Relaxed structures from a DFT study of these cases:
- B on Si's site with added H near the interface of pseudomorphic Si0.75Ge0.25 on Si(001)
- B on Si's site near the interface of pseudomorphic Si0.75Ge0.25 on Si(001)

They can include metastable forms and reference structures, such as a clean host or a free molecule. Learned potentials proposed many of the starting structures, and made any amorphous part.

A periodic cell (BGe30HSi209, charge -1, net moment 1 μB), relaxed in r2SCAN:
241
Lattice="12.174 0 0 0 12.174 0 0 0 32.9198" pbc="T T T"
Si 7.921 0.598 0.697
Si 11.567 1.855 0.703
Si 3.042 3.034 0.72
Si 6.684 4.287 0.697
Ge 10.346 5.475 0.725
Si 1.834 6.689 0.719
Si 5.474 7.928 0.714
Ge 9.124 9.136 0.724
Ge 0.631 10.311 0.702
Si 4.272 11.568 0.724
Ge 0.019 0.028 2.101
Si 3.663 1.218 2.093
Ge 7.317 2.444 2.091
Si 10.973 3.632 2.119
Si 2.413 4.854 2.069
Si 6.112 6.11 2.063
Si 9.756 7.311 2.13
Si 1.237 8.485 2.121
Si 4.864 9.742 2.098
Si 8.48 10.98 2.102
Ge 4.257 5.5 3.447
Si 7.917 6.711 3.449
Si 1.869 0.616 3.483
Si 5.479 1.798 3.471
Si 9.166 3.027 3.492
Si 0.61 4.281 3.468
Si 11.587 7.897 3.489
Si 3.049 9.144 3.48
Si 6.677 10.356 3.476
Ge 10.315 11.569 3.515
Si 7.303 8.518 4.804
Si 10.986 9.71 4.849
Si 2.481 10.983 4.845
Si 6.096 0.006 4.856
Si 9.722 1.241 4.915
Ge 1.215 2.445 4.882
Ge 4.883 3.628 4.883
Ge 8.538 4.88 4.866
Si 0.013 6.08 4.87
Si 3.624 7.323 4.851
Si 1.836 6.685 6.233
Ge 5.49 7.885 6.221
Ge 9.143 9.083 6.217
Ge 0.639 10.367 6.242
Si 4.276 11.625 6.23
Si 7.89 0.635 6.252
Si 11.536 1.843 6.284
Si 3.047 3.05 6.288
Si 6.715 4.257 6.278
Si 10.388 5.469 6.265
Si 0.017 0.043 7.638
Si 3.677 1.245 7.647
Si 7.309 2.444 7.641
Si 2.455 4.878 7.622
Si 6.089 6.055 7.646
Si 9.729 7.252 7.63
Si 1.242 8.497 7.603
Ge 4.895 9.786 7.62
Ge 8.534 10.961 7.646
Si 10.948 3.661 7.665
Si 1.847 0.633 8.998
Si 5.494 1.884 9.024
Si 9.106 3.058 9.04
Si 0.639 4.258 8.983
Si 4.272 5.443 9.01
Si 7.915 6.656 8.995
Ge 11.571 7.921 8.997
Ge 3.042 9.123 9.04
Si 10.39 11.604 9.011
Si 6.709 10.326 9.05
Ge 6.123 0.028 10.385
Si 9.731 1.224 10.378
Si 1.265 2.455 10.365
Si 4.911 3.686 10.443
Si 8.421 4.864 10.417
Si 0.071 6.073 10.353
Ge 7.271 8.453 10.444
Si 10.983 9.795 10.379
Si 2.398 10.985 10.378
Ge 3.729 7.255 10.464
Ge 11.595 1.807 11.747
Ge 10.365 5.469 11.668
Si 9.141 9.24 11.711
Si 7.94 0.669 11.795
Si 3.061 3.05 11.76
Si 1.833 6.662 11.787
Si 0.623 10.349 11.767
Ge 4.244 11.544 11.773
Si 6.617 4.457 11.925
Si 5.564 7.664 11.967
Si 9.988 7.442 12.905
Si 3.63 1.224 13.145
Si 7.299 2.519 13.115
Si 1.285 8.53 13.11
Ge 10.972 3.67 13.188
Si 2.498 4.87 13.153
B 6.034 6.041 13.159
Ge 4.91 9.646 13.164
Si 8.523 10.998 13.159
Si 0.019 12.14 13.158
H 8.747 7.012 13.792
Si 4.426 5.525 14.383
Si 1.837 0.574 14.512
Ge 5.485 1.834 14.528
Si 9.083 3.078 14.527
Si 0.68 4.265 14.514
Ge 11.623 7.967 14.524
Si 6.722 10.352 14.542
Si 10.357 11.566 14.51
Si 7.399 6.533 14.577
Si 3.05 9.107 14.554
Ge 9.713 1.227 15.901
Ge 1.228 2.417 15.91
Si 4.868 3.718 15.867
Si 8.445 4.872 15.896
Ge 0.013 6.058 15.922
Si 3.679 7.254 15.852
Si 7.247 8.495 15.888
Si 10.931 9.776 15.915
Si 2.428 10.938 15.893
Si 6.079 12.147 15.914
Si 9.104 9.092 17.239
Si 7.874 0.588 17.292
Si 11.551 1.83 17.301
Si 3.082 3.072 17.265
Si 6.664 4.243 17.286
Si 10.287 5.48 17.255
Si 1.875 6.693 17.273
Si 5.439 7.919 17.274
Si 0.599 10.356 17.266
Si 4.245 11.556 17.265
Si 3.658 1.225 18.619
Si 7.283 2.422 18.649
Si 10.924 3.662 18.629
Si 2.437 4.868 18.644
Si 6.075 6.09 18.632
Si 9.728 7.301 18.633
Si 1.224 8.522 18.619
Si 4.844 9.74 18.645
Si 8.501 10.924 18.62
Si 12.164 12.171 18.642
Si 1.825 0.618 19.987
Si 5.465 1.817 20.012
Si 9.113 3.037 20.001
Si 0.591 4.269 19.985
Si 4.258 5.481 20.007
Si 7.9 6.695 19.997
Si 11.568 7.908 19.98
Si 3.027 9.137 20.007
Si 6.681 10.337 19.998
Si 10.331 11.547 19.985
Si 1.203 2.439 21.349
Si 9.727 1.204 21.352
Si 4.862 3.651 21.365
Si 8.51 4.867 21.359
Si 12.167 6.088 21.356
Si 3.643 7.307 21.364
Si 7.294 8.516 21.363
Si 10.951 9.73 21.352
Si 2.425 10.967 21.36
Si 6.079 12.164 21.363
Si 7.906 0.602 22.721
Si 11.555 1.821 22.713
Si 3.029 3.046 22.718
Si 6.688 4.258 22.725
Si 10.34 5.477 22.717
Si 1.817 6.697 22.722
Si 5.47 7.912 22.725
Si 9.126 9.126 22.719
Si 0.599 10.351 22.718
Si 4.253 11.563 22.724
Si 12.165 0 24.083
Si 3.643 1.219 24.081
Si 7.3 2.43 24.084
Si 10.949 3.649 24.078
Si 2.426 4.87 24.084
Si 6.08 6.085 24.087
Si 9.733 7.301 24.083
Si 1.21 8.525 24.082
Si 4.863 9.738 24.087
Si 8.518 10.953 24.084
Si 1.819 0.61 25.444
Si 5.471 1.825 25.443
Si 9.126 3.041 25.445
Si 0.601 4.26 25.444
Si 4.254 5.477 25.446
Si 7.909 6.693 25.447
Si 11.559 7.914 25.445
Si 3.037 9.131 25.446
Si 6.691 10.346 25.447
Si 10.342 11.566 25.449
Si 6.081 -0.001 26.807
Si 9.736 1.218 26.813
Si 1.214 2.437 26.809
Si 4.866 3.65 26.806
Si 8.517 4.865 26.808
Si 12.168 6.087 26.808
Si 3.647 7.304 26.805
Si 7.303 8.52 26.808
Si 10.953 9.74 26.809
Si 2.431 10.959 26.807
Si 7.907 0.609 28.17
Si 11.565 1.829 28.174
Si 3.043 3.045 28.171
Si 6.69 4.257 28.171
Si 10.343 5.475 28.171
Si 1.823 6.697 28.169
Si 5.476 7.91 28.165
Si 9.128 9.133 28.172
Si 0.608 10.349 28.169
Si 4.256 11.567 28.171
Si 0.004 0.002 29.532
Si 3.652 1.221 29.537
Si 7.298 2.432 29.537
Si 10.956 3.654 29.541
Si 2.436 4.873 29.532
Si 6.079 6.084 29.531
Si 9.733 7.301 29.529
Si 1.22 8.524 29.532
Si 4.871 9.736 29.526
Si 8.52 10.96 29.535
Si 1.828 0.61 30.899
Si 5.475 1.828 30.907
Si 9.125 3.04 30.898
Si 0.616 4.265 30.898
Si 4.257 5.481 30.903
Si 7.903 6.697 30.889
Si 11.563 7.908 30.884
Si 3.053 9.127 30.894
Si 6.691 10.351 30.893
Si 10.352 11.573 30.891
Si 8.498 4.867 32.245
Si 7.278 8.517 32.248
Si 10.955 9.737 32.229
Si 2.474 10.962 32.248
Si 9.746 1.219 32.267
Si 1.222 2.438 32.263
Si 4.859 3.654 32.27
Si 0.021 6.098 32.255
Si 3.652 7.307 32.273
Si 6.089 12.172 32.266

A periodic cell (BGe30HSi209, charge -2), relaxed in r2SCAN:
241
Lattice="12.174 0 0 0 12.174 0 0 0 32.9198" pbc="T T T"
Si 7.912 0.606 0.692
Si 11.561 1.861 0.699
Si 3.035 3.039 0.716
Si 6.678 4.293 0.694
Ge 10.341 5.482 0.72
Si 1.827 6.691 0.718
Si 5.468 7.933 0.714
Ge 9.118 9.142 0.721
Ge 0.626 10.315 0.699
Si 4.266 11.572 0.723
Ge 0.008 0.032 2.097
Si 3.653 1.224 2.09
Ge 7.307 2.451 2.089
Si 10.967 3.64 2.112
Si 2.403 4.855 2.069
Si 6.103 6.114 2.062
Si 9.747 7.316 2.128
Si 1.228 8.487 2.12
Si 4.853 9.746 2.097
Si 8.468 10.987 2.096
Ge 4.245 5.506 3.446
Si 7.907 6.718 3.445
Si 1.857 0.623 3.479
Si 5.465 1.81 3.468
Si 9.16 3.042 3.483
Si 0.599 4.284 3.469
Si 11.577 7.901 3.487
Si 3.037 9.15 3.48
Si 6.667 10.364 3.472
Ge 10.299 11.58 3.507
Si 6.084 0.017 4.847
Si 3.606 7.328 4.85
Si 7.293 8.525 4.798
Si 10.964 9.718 4.835
Si 2.464 10.99 4.839
Si 9.717 1.259 4.902
Ge 1.199 2.445 4.886
Ge 4.865 3.636 4.886
Ge 8.527 4.888 4.862
Si 12.172 6.083 4.869
Si 7.883 0.662 6.228
Si 1.819 6.69 6.235
Ge 5.477 7.893 6.212
Ge 9.131 9.086 6.215
Ge 0.609 10.385 6.226
Si 4.26 11.642 6.218
Si 11.52 1.844 6.293
Si 3.026 3.06 6.295
Si 6.702 4.264 6.274
Si 10.375 5.474 6.266
Si 3.662 1.252 7.649
Si 7.3 2.455 7.638
Si 2.424 4.884 7.637
Si 6.075 6.063 7.637
Si 9.715 7.253 7.637
Si 1.19 8.509 7.577
Ge 4.879 9.8 7.6
Ge 8.543 10.996 7.61
Si 12.166 0.039 7.654
Si 10.936 3.667 7.668
Si 1.829 0.644 8.998
Si 5.482 1.902 9.019
Si 9.097 3.06 9.038
Si 0.607 4.273 9.012
Si 4.266 5.438 9.001
Si 7.9 6.638 8.993
Ge 11.553 7.92 9.015
Ge 2.987 9.174 8.983
Si 6.709 10.393 8.991
Si 10.37 11.586 9.037
Ge 7.348 8.538 10.342
Ge 6.119 0.051 10.383
Si 9.727 1.226 10.379
Si 1.25 2.462 10.371
Si 8.434 4.857 10.43
Si 0.023 6.078 10.397
Ge 3.602 7.269 10.374
Si 10.943 9.765 10.421
Si 2.368 10.997 10.381
Si 4.901 3.691 10.456
Si 5.414 8.096 11.633
Ge 10.317 5.513 11.742
Si 7.948 0.648 11.798
Ge 11.59 1.804 11.756
Si 3.045 3.07 11.764
Si 1.802 6.666 11.816
Si 9.136 9.158 11.802
Si 0.601 10.342 11.776
Ge 4.213 11.61 11.758
Si 6.65 4.383 11.93
H 5.871 6.864 12.582
Si 7.326 2.474 13.141
Si 1.21 8.516 13.13
Si 3.614 1.259 13.159
Ge 10.978 3.67 13.188
Si 2.524 4.882 13.17
Si 9.626 7.303 13.158
Ge 4.85 9.76 13.214
Si 8.521 10.979 13.157
Si 0.01 12.135 13.166
B 6.18 5.821 13.347
Si 4.454 5.481 14.436
Si 7.759 6.586 14.44
Si 1.833 0.566 14.518
Ge 5.494 1.815 14.538
Si 9.112 3.062 14.548
Si 0.692 4.266 14.517
Ge 11.511 7.922 14.506
Si 10.355 11.545 14.52
Si 3 9.077 14.56
Si 6.741 10.335 14.56
Ge 9.727 1.208 15.913
Ge 1.238 2.414 15.915
Si 4.889 3.683 15.905
Si 8.508 4.88 15.896
Ge 0.026 6.063 15.924
Si 3.707 7.245 15.859
Si 7.302 8.449 15.855
Si 10.941 9.754 15.92
Si 2.433 10.928 15.9
Si 6.089 12.131 15.927
Si 9.113 9.094 17.244
Si 7.886 0.58 17.302
Si 11.566 1.818 17.311
Si 3.09 3.053 17.284
Si 6.709 4.253 17.277
Si 10.326 5.457 17.28
Si 1.894 6.686 17.27
Si 5.487 7.908 17.255
Si 0.607 10.342 17.27
Si 4.254 11.54 17.271
Si 3.668 1.206 18.631
Si 7.303 2.424 18.645
Si 10.949 3.644 18.65
Si 2.451 4.861 18.647
Si 6.094 6.082 18.63
Si 9.744 7.293 18.631
Si 1.242 8.51 18.621
Si 4.872 9.72 18.633
Si 8.514 10.916 18.631
Si 0.005 12.158 18.647
Si 1.838 0.603 19.994
Si 5.484 1.813 20.007
Si 9.129 3.026 20.009
Si 0.613 4.257 19.997
Si 4.275 5.473 20.004
Si 7.918 6.688 19.997
Si 11.581 7.9 19.981
Si 3.05 9.123 20
Si 6.694 10.329 20.002
Si 10.345 11.539 19.991
Si 9.74 1.194 21.359
Si 1.221 2.428 21.357
Si 4.874 3.643 21.364
Si 8.523 4.859 21.361
Si 0.005 6.081 21.358
Si 3.657 7.296 21.364
Si 7.307 8.508 21.365
Si 10.966 9.721 21.355
Si 2.443 10.951 21.36
Si 6.093 12.159 21.363
Si 7.918 0.595 22.726
Si 11.568 1.815 22.717
Si 3.045 3.039 22.722
Si 6.7 4.252 22.726
Si 10.352 5.471 22.719
Si 1.829 6.69 22.723
Si 5.482 7.905 22.727
Si 9.138 9.119 22.721
Si 0.614 10.342 22.719
Si 4.266 11.558 22.725
Si 3.655 1.212 24.083
Si 7.308 2.424 24.085
Si 10.959 3.643 24.08
Si 2.435 4.863 24.084
Si 6.089 6.078 24.087
Si 9.742 7.294 24.084
Si 1.22 8.516 24.083
Si 4.873 9.732 24.086
Si 8.528 10.945 24.086
Si 0.003 12.166 24.083
Si 1.828 0.606 25.445
Si 5.481 1.821 25.446
Si 9.134 3.037 25.445
Si 0.609 4.257 25.445
Si 4.261 5.473 25.447
Si 7.916 6.689 25.448
Si 11.568 7.909 25.446
Si 3.046 9.128 25.446
Si 6.699 10.341 25.448
Si 10.352 11.562 25.448
Si 9.742 1.214 26.811
Si 1.219 2.433 26.808
Si 4.87 3.646 26.807
Si 8.521 4.861 26.808
Si 0 6.083 26.808
Si 3.652 7.301 26.806
Si 7.307 8.515 26.809
Si 10.959 9.735 26.809
Si 2.437 10.955 26.807
Si 6.087 12.168 26.808
Si 7.911 0.608 28.169
Si 11.568 1.829 28.173
Si 3.046 3.044 28.17
Si 6.693 4.256 28.17
Si 10.346 5.474 28.169
Si 1.827 6.697 28.168
Si 5.479 7.909 28.166
Si 9.132 9.132 28.172
Si 0.612 10.349 28.169
Si 4.26 11.565 28.172
Si 0.004 0.001 29.531
Si 3.652 1.22 29.535
Si 7.299 2.43 29.535
Si 10.956 3.653 29.54
Si 2.436 4.872 29.53
Si 6.079 6.082 29.531
Si 9.734 7.3 29.528
Si 1.22 8.524 29.531
Si 4.871 9.735 29.526
Si 8.521 10.959 29.535
Si 1.827 0.612 30.898
Si 5.473 1.83 30.905
Si 9.124 3.043 30.896
Si 0.615 4.268 30.896
Si 4.256 5.483 30.902
Si 7.902 6.7 30.888
Si 11.563 7.91 30.882
Si 3.051 9.128 30.894
Si 6.69 10.353 30.892
Si 10.351 11.576 30.89
Si 8.493 4.869 32.242
Si 7.273 8.518 32.247
Si 10.951 9.738 32.226
Si 2.47 10.963 32.247
Si 6.083 0 32.263
Si 9.74 1.222 32.264
Si 1.218 2.441 32.26
Si 4.855 3.655 32.268
Si 0.018 6.101 32.252
Si 3.648 7.307 32.273

A periodic cell (BGe30HSi209), relaxed in HSE06:
241
Lattice="12.174 0 0 0 12.174 0 0 0 32.9198" pbc="T T T"
Si 7.917 0.595 0.689
Si 11.565 1.852 0.694
Si 3.038 3.028 0.712
Si 6.68 4.284 0.69
Ge 10.344 5.47 0.717
Si 1.83 6.681 0.708
Si 5.47 7.923 0.705
Ge 9.122 9.132 0.714
Ge 0.631 10.304 0.691
Si 4.272 11.561 0.715
Ge 0.016 0.022 2.091
Si 3.662 1.21 2.082
Ge 7.311 2.439 2.086
Si 10.969 3.627 2.111
Si 2.405 4.846 2.062
Si 6.107 6.106 2.055
Si 9.754 7.306 2.124
Si 1.232 8.473 2.111
Si 4.858 9.734 2.088
Si 8.474 10.975 2.092
Ge 4.25 5.492 3.439
Si 7.913 6.705 3.439
Si 1.87 0.604 3.472
Si 5.471 1.789 3.466
Si 9.165 3.019 3.485
Si 0.604 4.272 3.465
Si 11.584 7.889 3.482
Si 3.042 9.129 3.468
Si 6.671 10.346 3.463
Ge 10.312 11.559 3.505
Si 3.612 7.313 4.845
Si 7.297 8.51 4.793
Si 10.983 9.701 4.842
Si 2.47 10.965 4.828
Si 6.09 12.167 4.844
Si 9.72 1.232 4.906
Ge 1.214 2.43 4.874
Ge 4.869 3.619 4.881
Ge 8.535 4.873 4.858
Si 0.006 6.073 4.865
Si 7.887 0.618 6.236
Si 1.825 6.677 6.233
Ge 5.481 7.877 6.211
Ge 9.137 9.072 6.209
Ge 0.635 10.355 6.241
Si 4.265 11.602 6.206
Si 11.54 1.814 6.275
Si 3.032 3.046 6.296
Si 6.709 4.245 6.267
Si 10.384 5.46 6.261
Si 3.651 1.211 7.618
Si 7.306 2.427 7.618
Si 10.971 3.642 7.638
Si 2.43 4.876 7.637
Si 6.082 6.043 7.631
Si 9.723 7.243 7.631
Si 1.229 8.485 7.609
Ge 4.883 9.775 7.614
Ge 8.532 10.952 7.641
Si 0.005 0.021 7.653
Si 1.838 0.622 9.002
Si 5.482 1.822 8.97
Si 9.139 3.004 8.984
Si 0.614 4.264 9.014
Si 4.262 5.457 9.001
Si 7.896 6.657 8.984
Ge 11.559 7.912 9.013
Ge 3.032 9.116 9.041
Si 6.705 10.311 9.038
Si 10.381 11.564 9.031
Si 8.537 4.845 10.32
Ge 6.115 0.006 10.386
Si 9.742 1.202 10.374
Si 1.26 2.452 10.369
Si 4.826 3.615 10.35
Si 0.026 6.075 10.398
Si 10.953 9.756 10.423
Si 2.378 10.976 10.385
Ge 3.707 7.254 10.483
Ge 7.277 8.459 10.451
Si 6.755 4.053 11.606
Si 7.961 0.602 11.784
Ge 11.597 1.796 11.754
Si 3.042 3.058 11.783
Ge 10.322 5.519 11.76
Si 1.809 6.667 11.804
Si 9.135 9.151 11.785
Si 0.606 10.337 11.78
Ge 4.222 11.559 11.776
Si 5.536 7.747 11.968
H 6.372 5.27 12.597
Si 1.217 8.515 13.136
Si 3.616 1.233 13.154
Si 7.348 2.408 13.159
Ge 10.986 3.668 13.185
Si 2.518 4.899 13.171
Si 9.619 7.327 13.164
Ge 4.873 9.69 13.2
Si 8.525 10.956 13.165
Si 0.01 12.131 13.171
B 6.01 6.313 13.357
Si 4.411 5.588 14.446
Si 7.72 6.703 14.449
Si 1.826 0.581 14.525
Ge 5.466 1.852 14.541
Si 9.11 3.102 14.548
Si 0.691 4.28 14.524
Ge 11.51 7.938 14.509
Si 10.347 11.562 14.522
Si 2.998 9.113 14.567
Si 6.716 10.371 14.565
Ge 9.714 1.234 15.913
Ge 1.234 2.431 15.92
Si 4.885 3.755 15.882
Si 8.463 4.939 15.866
Ge 0.014 6.081 15.929
Si 3.665 7.301 15.899
Si 7.297 8.525 15.897
Si 10.936 9.776 15.926
Si 2.423 10.953 15.909
Si 6.08 12.17 15.931
Si 7.876 0.608 17.309
Si 11.556 1.842 17.313
Si 3.094 3.089 17.271
Si 6.696 4.285 17.275
Si 10.295 5.482 17.262
Si 1.867 6.71 17.298
Si 5.473 7.94 17.27
Si 9.116 9.132 17.27
Si 0.598 10.367 17.277
Si 4.246 11.569 17.274
Si 3.664 1.242 18.626
Si 7.293 2.456 18.644
Si 10.928 3.674 18.642
Si 6.083 6.111 18.635
Si 9.734 7.313 18.635
Si 1.224 8.54 18.636
Si 4.862 9.752 18.644
Si 8.508 10.952 18.646
Si 12.168 0.01 18.652
Si 2.442 4.881 18.654
Si 1.831 0.632 19.991
Si 5.476 1.838 20.008
Si 9.118 3.051 20.01
Si 0.597 4.278 19.993
Si 4.266 5.494 20.009
Si 7.908 6.71 20.001
Si 11.567 7.92 19.991
Si 3.04 9.148 20.007
Si 6.686 10.354 20.01
Si 10.338 11.568 20.003
Si 6.085 0.011 21.367
Si 9.731 1.222 21.364
Si 1.208 2.45 21.355
Si 4.867 3.665 21.367
Si 8.514 4.882 21.364
Si 12.172 6.099 21.361
Si 3.649 7.319 21.366
Si 7.299 8.53 21.369
Si 10.954 9.743 21.359
Si 2.435 10.979 21.36
Si 7.91 0.614 22.729
Si 11.561 1.833 22.72
Si 3.035 3.057 22.72
Si 6.693 4.269 22.728
Si 10.345 5.487 22.721
Si 1.823 6.707 22.724
Si 5.474 7.922 22.729
Si 9.129 9.137 22.725
Si 0.606 10.36 22.718
Si 4.258 11.578 22.726
Si 12.169 0.009 24.083
Si 3.646 1.23 24.083
Si 7.302 2.441 24.087
Si 10.953 3.659 24.082
Si 2.43 4.879 24.085
Si 6.083 6.094 24.088
Si 9.737 7.31 24.085
Si 1.214 8.534 24.082
Si 4.867 9.749 24.086
Si 8.521 10.962 24.088
Si 1.822 0.617 25.444
Si 5.474 1.832 25.444
Si 9.129 3.047 25.446
Si 0.605 4.268 25.445
Si 4.257 5.483 25.445
Si 7.913 6.699 25.447
Si 11.563 7.92 25.445
Si 3.041 9.139 25.444
Si 6.693 10.352 25.447
Si 10.346 11.572 25.448
Si 6.082 0.005 26.806
Si 9.738 1.224 26.811
Si 1.215 2.443 26.807
Si 4.867 3.656 26.805
Si 8.518 4.87 26.808
Si 12.171 6.093 26.807
Si 3.649 7.311 26.802
Si 7.305 8.525 26.806
Si 10.955 9.745 26.808
Si 2.433 10.965 26.805
Si 7.908 0.612 28.167
Si 11.566 1.833 28.171
Si 3.044 3.048 28.167
Si 6.691 4.26 28.168
Si 10.344 5.477 28.167
Si 1.826 6.701 28.165
Si 5.477 7.912 28.161
Si 9.129 9.135 28.168
Si 0.61 10.352 28.166
Si 4.257 11.569 28.168
Si 0.004 0.004 29.527
Si 3.652 1.223 29.532
Si 7.298 2.433 29.532
Si 10.955 3.656 29.537
Si 2.436 4.875 29.526
Si 6.077 6.085 29.526
Si 9.732 7.303 29.524
Si 1.22 8.527 29.527
Si 4.872 9.737 29.52
Si 8.52 10.962 29.53
Si 1.828 0.609 30.893
Si 5.474 1.826 30.902
Si 9.124 3.039 30.892
Si 0.616 4.264 30.89
Si 4.256 5.479 30.897
Si 7.902 6.696 30.881
Si 11.563 7.907 30.876
Si 3.054 9.125 30.887
Si 6.691 10.349 30.886
Si 10.351 11.574 30.884
Si 8.494 4.865 32.237
Si 0.019 6.096 32.245
Si 7.274 8.514 32.24
Si 10.954 9.734 32.219
Si 2.476 10.959 32.239
Si 9.743 1.217 32.26
Si 1.22 2.437 32.254
Si 4.856 3.652 32.264
Si 3.649 7.303 32.266
Si 6.088 12.169 32.258
